Calculated properties

Crystal	Space group	Case	Method	Remark	Result
Cd1 K2 P2 Rb2	#166	Sr on the Rb site, substituted fraction x = 1/8	TM	doubtful: the moment doesn't fit the electron count, so bands are partly filled on this k-mesh	net spin magnetisation per cell 0.750 μB; maximum spin magnetic moment on a single atom 0.034 μB
Cd1 Pt5 Si1	#123	-	hybrid DFT (HSE06)	-	calculated VBM–CBM gap 0.00 eV
Co1 Mn2 Ni9	#123	vanadium on the Mn site, substituted fraction x = 1/8	DFT-PBEsol	-	density of electronic states g(E) within roughly 0.4 eV on either side of the Fermi level 1.134 states/eV per atom; spin polarization near the Fermi level -28.29 %; net spin magnetisation per cell 48.61 μB; maximum spin magnetic moment on a single atom 3.269 μB
O5 Ta1 V1	#62	Mo on the vanadium site, substituted fraction x = 1/4	DFT (r2SCAN)	-	ΔE_sub 2.14 eV
lithium superoxide	#14	-	r2SCANh	-	calculated maximum gap around the Fermi energy 4.419 eV; calculated E_LUMO − E_HOMO 1.509 eV
KO2Cl	Cmcm	P substituting for O, 6.25% P	evGW0@r2SCAN	-	calculated E_LUMO − E_HOMO 3.451 eV
Co1 S3 V1	#11	-	DFT-PBEsol	-	frequency of the lowest Γ-point optical mode (negative values denote imaginary frequencies) 132.8 cm^-1
SrSnP2O8	P-3	neutral H interstitial, 36-atom cell	DFT (r2SCAN)	-	net spin magnetisation per cell 1 μB; maximum spin magnetic moment on a single atom 0.253 μB
Nb2FeB2	P4/mbm	neutral Fe-on-Nb antisite, 30-atom cell, from the pure elements	MACE-MPA-0 (machine-learned potential)	-	formation energy E_f 1.68 eV
tantalum	#229	(0 0 1) face, film 14.8 angstroms in thickness	WC	-	density of electronic states g(E) within roughly 0.2 eV on either side of the Fermi level 0.997 states/eV per atom
Ge4 Ti3 Zr2	#14	-	SevenNet-0 (machine-learned potential)	-	V/N 17.4 Å3/atom
Ir1 O4 Rb4	#87	(1 0 0) face, film 12.2 angstroms in thickness	r2SCAN+D3(BJ)-ATM	not the ground state	maximum spin magnetic moment on a single atom 1.361 μB
Al1 Co1 La1	#14	(0 1 0) face, film 8.8 angstroms in thickness	SevenNet-l3i5 (machine-learned potential)	-	γ_surf 1.03 J/m²
Hg2 S1 Se1	#122	-	hybrid DFT (HSE06)	-	calculated maximum gap around the Fermi energy 0.277 eV; calculated E_LUMO − E_HOMO 0.277 eV
SmScSi	I4/mmm	-	r2SCAN+SOC	-	net spin moment 2.04 μ_B/atom
Co2 Ga3	#164	neutral interstitial Ga, 30-atom supercell, Ga-rich conditions	WC	doubtful: it includes the strain energy of another functional's geometry	formation energy E_f 0.20 eV
Ni1 Sb7 Te6	#8	far configuration	DFT (r2SCAN)	doubtful: it includes the strain energy of another functional's geometry	pair interaction energy E_int (negative values indicate attraction) -0.400 eV
MgPt3	Pm-3m	neutral Pt vacancy, 32-atom cell	HSEsol	-	density of electronic states g(E) within roughly 0.4 eV on either side of the Fermi level 0.605 states/eV per atom
Nb1 Pd1 S6 Ta1	#8	-	rVV10	-	V/N 20.0 Å3/atom
Cd1 Pb2 Sn1 Te4	#160	(11-20) face, film 6.7 angstroms in thickness	MACE-MPA-0 (machine-learned potential)	-	γ_surf 0.28 J/m²
Nb1 Ta1 W2	#123	(1 1 0) face, film 6.8 angstroms in thickness	vdW-DF3-opt1	-	WF 4.91 eV
Bi1 In6 Sb2 Se3	#12	-	BLYP	-	density of electronic states g(E) within roughly 0.4 eV on either side of the Fermi level 0.341 states/eV per atom
Ni1 V7	#139	Co on the Ni site, substituted fraction x = 1/4	DFT (r2SCAN)	-	ΔE_sub -0.06 eV
Li1 Se2 Tl1 Zn1	#12	neutral Tl antisite on the Zn site, 30-atom host supercell	hybrid DFT (HSE06)	-	calculated maximum gap around the Fermi energy 1.001 eV; calculated E_LUMO − E_HOMO 0.000 eV